DFT results

one CH4 molecule on free-standing monolayer h-BN with a ten-atom hole (two fused rings) whose 8 rim atoms each carry one H, penetration transition state, optimized defect has two distinct faces, one denoted upper
functional: HSE06-D3(BJ) on r²SCAN+rVV10 geometries
theoretical E_LUMO − E_HOMO at Γ (94 sheet atoms per periodic cell): 5.59 eV

one H2O molecule on free-standing monolayer 1H-MoS2 with two S vacancies, one in each face and as close as they can be, dissociated and chemisorbed
functional: r²SCAN+rVV10
remark: one such state, which may not be the lowest
theoretical E_LUMO − E_HOMO at Γ (79 sheet atoms per periodic cell): 0.86 eV